Sn3Si2GeN8 in Cm | GGA-PBEsol | volume per atom 11.0 A^3/atom